Computed values

At the DFT (LDA) level, a Ge dopant on a N site (GeN) in ZnCN₂ (zinc carbodiimide) (C2) (site fraction 1/16) (remark: doubtful: it includes the strain energy of another functional's geometry) shows a substitutional energy of 4.77 eV.

At the DFT-HSE06 level, a (11-20)-oriented surface of HSSc (P-6m2) (6.9 Å thick) shows an E_vac − E_CBM of 3.45 eV.

At the DFT-r2SCAN level, a (010)-oriented surface of C₄HfMoNb₂ (C2/m) (4.7 Å thick) shows a work function φ of 3.93 eV.

At the DFT-PBEsol level, a Sn dopant on a Ga site (SnGa) in Ga₆LaY₂ (P-31m) (site fraction 1/18) shows a substitutional energy of 0.21 eV.

According to DFT-PBEsol, a Pb dopant on a Sn site (PbSn) in Sn₂Ta (P3₂12) (site fraction 1/18) has a substitutional energy of 0.88 eV.

At the DFT-PBEsol level, AlMo₂Nb₂W (Cm) shows a N(E) within ~0.4 eV of E_F of 0.831 states/eV per atom and a mixing enthalpy with respect to C2/m Mo₄WAl and C2/m Nb₄WAl of -1.884 meV per atom.

At the DFT-PBEsol level, a (100)-oriented surface of Hf₂Rh₃Zr₃ (Immm) (8.5 Å thick) shows a calculated band-gap energy of 0.00 eV.

At the DFT-PBEsol level, AgSe₄Te (P2/c) shows a N(E) within ~0.4 eV of E_F of 0.435 states/eV per atom.